DFT-r2SCAN predicts that a film, in (100) orientation, of Pt4Rh4Ru (≈8-Å-thick layer, indices in the ordered crystal's lattice basis) has a DOS near EF (about ±0.2 eV) of 1.406 states/eV per atom.
DFT-r2SCAN predicts that the (10-10) surface of HfMn2 [P63/mmc] (12.6 Å film) (remark: doubtful: the cell isn't fully relaxed) has a magnetization M of 0.75 μB per atom.
HISS gives a (010)-oriented AuBa2Cu surface [Amm2] (9.1 Å thick film) (remark: doubtful) a DOS near EF (about ±0.2 eV) of 0.694 states/eV per atom.
PBEsol+DMFT predicts that Ta7NbC8 [P2/m] has a maximum PM-phase persistent d-shell moment of 0.062 μB and a maximum short-time (τ = 0) d-shell moment of 1.658 μB.
DFT-HSE06 gives the (110) surface of Cd2OS [Cmc21] (10.5 Å film) (remark: doubtful: the cells may differ in a second way, such as a distortion that only some of them made, so their differences needn't come from the stated change) a CBM depth below vacuum of 4.52 eV.
MS-PBEl gives neutral Va_Pt (site 3 of 3) in Pt4Th3 [R-3] (Th-rich case, periodic cell with 28 atoms) (remark: doubtful: it includes the strain energy of another functional's geometry) a defect formation energy of 0.39 eV.
HSEsol gives a film, in (010) orientation, of dicalcium manganate (≈14-Å-thick layer with the outermost Ca substituted by Mg, indices in the ordered crystal's lattice basis) an E_vac − E_VBM of 7.18 eV.
HISS predicts that CaP4 [P21/c] has a calculated VBM–CBM gap of 1.39 eV.
TASK predicts that Li_Nb in L12 Ir3Nb (1 of 8 replaced) has a DOS near EF (about ±0.4 eV) of 0.498 states/eV per atom.
MACE-MPA-0 (machine-learned potential) predicts that FeCoPt2Ni3 [P2/m] has an isotropic shear modulus μ (Hill approximation) of 86.23 GPa, a polycrystalline Young's modulus (Hill) of 227.0 GPa, a maximum zone-centre vibrational frequency of the computational cell of 267.2 cm⁻¹, a mixing energy relative to Co2Pt2Ni3 and Fe2Pt2Ni3 in the R-3m structure of -13.07 meV/atom, a Poisson's ratio (Hill) of 0.316 and a polycrystalline longitudinal sound velocity of 5.053 km s⁻¹.
vdW-DF3-opt1 predicts that Pb_Ru in AlNbRu2 [Fm-3m] (1 of 16 replaced) has a DOS near EF (about ±0.4 eV) of 0.394 states/eV per atom.
DFT-PBEsol gives Cd6S2Se3Te [P31m] a lowest optical-branch frequency at the BZ center (negative for an imaginary mode) of 34.12 cm⁻¹.